DFT results

TiNiSi-type LaPtSn (#62), relaxed using the r2SCAN functional, b the shortest axis and c the longest by DFT-PBEsol → areal ballistic conductance for transport normal to the (111) plane 0.425 ×10¹⁵ S/m²
antipolar Pbca phase of Hf0.5Zr0.5O2 with Sc substituted on 6.25% of the cation sites and 1.56% of the O sites vacant for charge compensation, εxx = εyy = -1% referred to the polar phase's (001) plane, this phase's own lowest-energy orientation, one SQS realization, Hf15Zr15Sc2O63 by r2SCAN+rVV10 → ECN of O 3.4, average bond length of O 2.130 Å
a-InGaZnO4 at a low density of 4.75 g/cm³, Zn atom (bonded to 4 O; 2.50 Å from the defect) at interstitial H (charge -1; as a hydroxyl; nearest metals Zn at 2.5 Å, In at 2.6 Å, Zn at 2.6 Å, In at 3.0 Å and Zn at 3.0 Å) by DFT-r2SCAN (remark: not checked against measurements; a learned potential made the glass; it may ionize in a larger cell; metals trap two of the electrons, and in HSE06 such forms are almost never as stable as charge +1; without the cell's charged background, about 0.2 eV higher per unit of positive charge; with the core hole its sign may differ) → ΔEB(Zn 1s, initial state) with respect to the pristine-film Zn average 0.55 eV, initial-state zinc 1s core-electron binding energy minus that of the same atom without the defect 0.34 eV
gas-phase dissociative ionization e⁻ + GaMeF → GaMe⁺ + F + 2 e⁻ by ωB97M-V//ωB97X-D3(BJ) (remark: not checked against measurements) → thermodynamic threshold (T = 0 K) 11.79 eV
indium gallium oxide (amorphous, 3 In per 1 Ga), In atom (bonded to 6 O; 2.74 Å from the defect) at interstitial H (charge +1; as a hydroxyl; nearest metals Ga at 2.5 Å, In at 2.7 Å, Ga at 2.9 Å, Ga at 3.2 Å and In at 3.2 Å) by DFT-r2SCAN (remark: not checked against measurements; a learned potential made the glass; without the cell's charged background, about 0.2 eV higher per unit of positive charge; with the core hole its sign may differ) → ΔEB(In 1s, initial state) with respect to the pristine-film In average 0.20 eV, initial-state indium 1s core-electron binding energy minus that of the same atom without the defect 0.33 eV
wurtzite ZnO with Mg on 66.7% of the cation sites, (0001) film at +1% biaxial strain, one quasi-random Mg32Zn16O48 cell by DFT-r2SCAN (remark: not checked against measurements) → c-axis longitudinal acoustic velocity with piezoelectric stiffening 7.07 km/s
SrTiO3 (perovskite, 8 f.u. cell, 4 Ca in place of Sr), one quasi-random cell, (001) film at -1% biaxial strain, space group Pm, pseudocubic axes a ≤ b, single domain at 0 K and fixed strain by r2SCAN+rVV10 with PBEsol's Born charges and ε∞ (remark: this method missed its lab check; the perovskite cell's tilts and polarity may come from its cation order; for one orientation of the dopants; the cell is polar, so this may be a frozen ferroelectric's response; omits the quantum motion that keeps real SrTiO3 non-polar) → ⟨εs⟩ 148, total (electronic + ionic) out-of-plane dielectric constant 71.9, static dielectric constant ε0 in the a direction 158, εb(0) 214, static dielectric constant along c 71.9
(31-43) twinning boundary in the WC-type phase of WC by RPBE (remark: not checked against measurements) → W_sep (work of separation) 4.27 J/m²
gaseous GaCl2(dmae), name: dichloro(2-dimethylaminoethoxo)gallium by ωB97M-V without VV10//ωB97X-D3(BJ) → dipole moment μ 6.84 D
dissociation of Al(N(CH3)2)(Me-amd)* into Al(Me-amd)* and N(CH3)2* on Al/Ir-terminated IrAl(110), Me-amd: N,N'-dimethylacetamidinate by r2SCAN+rVV10//rev-vdW-DF2 (remark: the same calculation in rev-vdW-DF2 missed its lab check) → activation energy (Ea) relative to the adsorbed reactant state 1.08 eV
clean Si(001) 2×1, reaction Ge2H6(g) → Ge2H5* + H* (dissociative adsorption) at the two atoms of one dimer (bare Si and bare Si), in-plane supercell area 2.36 nm² by HSE06-D3(BJ)//r2SCAN+rVV10 (remark: not checked against measurements) → binding energy before reaction (negative if bound) -0.91 eV, reaction energy from separated reactants to product -2.92 eV
slab of N-terminated rocksalt TaN(111) (7 atomic layers) sandwiched between two C11b WSi2(110) electrodes, stack listed bottom to top, 3:7:3 surface unit cells, maximum strain 3.4%, twist between close-packed rows of successive crystals 19° then 19° by PBEsol + Landauer transport (remark: the same calculation in r2SCAN missed its lab check on sharp joins of pure metals; an idealized interface; a layer is distorted or partly rebuilt; sensitive to the cell, as the crystal has few channels; a lower structure may exist) → RA product 33.2 fΩ m², mean probability of electron backscattering at the interface 82.5 %, Landauer conductance per unit area 0.02484 ×10¹⁵ S/m²